- TiTa8AlC6 [P-6m2], uniaxial strain ∥ [11-20]: -3%: DFT-PBE uniaxial normal stress (compression negative) -11.50 GPa
- BaSrZrSnO6 [F-43m], +3% [001] uniaxial strain, lateral dimensions fixed: DFT-PBEsol uniaxial normal stress (compression negative) 7.889 GPa
- GeSi2N4 [R3m], uniaxial strain ∥ [1-100]: -2.4%: DFT-PBE uniaxial normal stress (compression negative) -12.94 GPa
- gamma-Ag5Zn8, uniaxial strain ∥ [111]: +3%: DFT-PBEsol uniaxial normal stress (compression negative) 2.786 GPa
- Mg5ZnO6 [P2/m], uniaxial strain ∥ [001]: -3.6%: PBE+D3 uniaxial normal stress (compression negative) -10.98 GPa
- LiCu2P2 [I4/mmm], +2.4% uniaxial strain along [001], other dimensions held: DFT-PBE (remark: doubtful) uniaxial normal stress (compression negative) 4.539 GPa
- BaIn2 [P4/nmm], -3% uniaxial strain along [110]: DFT-r2SCAN uniaxial normal stress (compression negative) -2.036 GPa
- α-CsSnI3 [Pm-3m], +2% uniaxial strain along [001], other dimensions held: DFT-r2SCAN uniaxial normal stress (compression negative) 0.745 GPa
- Cu4OS [P-43m], uniaxial strain ∥ [111]: -2%: DFT-PBE (remark: doubtful) uniaxial normal stress (compression negative) -0.281 GPa
- BiSbTe3 [P2/m], uniaxial strain ∥ [010]: +3%: vdW-DF-cx uniaxial normal stress (compression negative) 1.296 GPa
- PdNi2 [Immm], +1.5% uniaxial strain along [001]: DFT-PBE (remark: doubtful) uniaxial normal stress (compression negative) 1.807 GPa
- NaZnP [P4/nmm], uniaxial strain ∥ [001]: -1.5%: DFT-PBE uniaxial normal stress (compression negative) -0.996 GPa